{"compound": "clean molybdenum (110) surface", "system": "reaction [C4H9S]* + MoOF4 → F* + [C4H9S]MoOF3* at a full inhibitor layer of butanethiol (bound by BuSH → C4H9S* + ½ H2; 5.9 per nm²), A = 1.54 nm² per cell", "method": "r²SCAN+rVV10", "remark": "not checked against measurements; from a constrained structure, not a true saddle; the top may be a constrained point on the way into the layer", "transition-state energy referenced to the reactants at infinite separation [eV]": -0.25}
{"compound": "clean (100) surface of TiN", "system": "reaction Mo(PhEt)2 → C16H19Mo* + H* (by C-H scission, on the surface's metal atoms; Mo(PhEt)2 = bis(ethylbenzene)molybdenum) at a full inhibitor layer of aniline (bound by aniline → C6H6N* + ½ H2; 4.5 per nm²), A = 1.78 nm² per cell", "method": "r²SCAN+rVV10", "remark": "not checked against measurements; a structure isn't fully relaxed; from a constrained structure, not a true saddle", "transition-state energy referenced to the reactants at infinite separation [eV]": 3.76, "reaction barrier from the adsorbed state [eV]": 4.46, "shift of the transition-state energy by the inhibitor, inhibited less uninhibited surface, each at its best site [eV]": 3.83}
{"compound": "amorphous HfO2 with 6.7 OH/nm²", "system": "reaction Hf(NMe2)4 → HfC8H24N4(H)* (in which the surface's O-H bond parts, with what it took from the surface in brackets; Hf(NMe2)4 = tetrakis(dimethylamido)hafnium) at a full inhibitor layer of trimethoxy(propyl)silane (bound by Si(nPr)(OMe)3 + H* → SiC5H13O2* + CH4O; 2.5 per nm²), A = 1.19 nm² per cell", "method": "HSE06-D3(BJ)//r²SCAN+rVV10", "remark": "not checked against measurements; an unconfirmed saddle; one patch of a glass that a learned potential made", "transition-state energy referenced to the reactants at infinite separation [eV]": 0.55, "reaction barrier from the adsorbed state [eV]": 1.25, "shift of the transition-state energy by the inhibitor, inhibited less uninhibited surface, each at its best site [eV]": 3.02}
{"compound": "hydroxylated monoclinic ZrO2(-111), with 4.5 bridging OH per nm²", "system": "reaction O-[C5H13O2Si]* + Hf(NMe2)4 → O-Hf(NMe2)3* + [C5H13O2Si]NMe2* (Hf(NMe2)4 = tetrakis(dimethylamido)hafnium) at a full inhibitor layer of trimethoxy(propyl)silane (bound by Si(nPr)(OMe)3 + H* → SiC5H13O2* + CH4O; 2.3 per nm²), less one molecule per cell,, 1.33 nm² cell", "method": "ωB97M-V//r²SCAN+rVV10", "remark": "not checked against measurements; from a constrained structure, not a true saddle; the true top may be higher", "transition-state energy referenced to the reactants at infinite separation [eV]": 0.12, "reaction barrier from the adsorbed state [eV]": 2.94}